Calculated properties

Task: estimate the vdW-DF2 result for a vanadium dopant on a Cr site (site 2 of 2) in Cr2AlC (R3m) (substituted fraction x = 1/14) (remark: doubtful: it includes the strain energy of another functional's geometry).
Answer: energy of substitution -0.75 eV

Q: What does r2SCAN meta-GGA give for a Ge dopant on an In site (Ge(In)) (site 5 of 5) in In5SnSb3Te (P1) (substituted fraction x = 1/15)?
A: The energy of substitution is 1.43 eV.

Q: What does rMS-RPBEl give for a Sb dopant on a Si site (Sb(Si)) in hexagonal YSi2 (substituted fraction x = 1/24) (remark: doubtful: it includes the strain energy of another functional's geometry)?
A: The energy of substitution is 1.08 eV.

Q: What does r2SCAN meta-GGA give for a Sr dopant on a Ba site (Sr(Ba)) (site 2 of 2) in Ba2Bi2O7 (Imma) (substituted fraction x = 1/8)?
A: The energy of substitution is -0.06 eV.